LDA gives zinc-blende GaN doped with 6.25% Mg on the cation sublattice and compensated by 2.08% vacancies on the N sublattice (stress-free, one quasi-random Ga45Mg3N47 cell) (remark: not checked against measurements) an a of 4.477 Å.

LDA predicts that rutile-structured TiO2 with 2 scandium substituted for titanium and 1 missing oxygen atom per 16 formula units (lowest arrangement found, stress-free, space group P1, the ideal rutile cell's axes a ≤ b) (remark: not checked against measurements; the rutile cell can't hold a distortion that may lower it) has a lattice constant a of 4.567 Å, a lattice constant b of 4.576 Å, a c-axis length of 2.967 Å, a unit-cell volume per formula unit (V/Z) of 30.99 Å3 and a maximum deviation from 90° of the angles between lattice vectors of 1.6 deg.